Computed values

formula, space group, theory, width of the hyperbolic region [eV], mean interband ε″ (800–2500 nm)
MgHf5Rh6, "Immm, no. 71", DFT (r2SCAN), 0.00, 27
IrInGe, "P4/nmm, no. 129", DFT (r2SCAN), 0.00, 33
Fe3Co4, "R-3m, no. 166", DFT (r2SCAN), 0.00, 26
FeNi, "C2/m, no. 12", DFT (r2SCAN), 0.00, 28
La2MgPt2Al3, "Cm, no. 8", DFT (r2SCAN), 0.00, 31
Hf4GaSiC2, "P-6m2, no. 187", DFT (r2SCAN), 0.00, 29
CaHfNi4Si4, "P4/mmm, no. 123", DFT (r2SCAN), 0.00, 33
Na3Hg2, "P42/mnm, no. 136", DFT (r2SCAN), 0.00, 28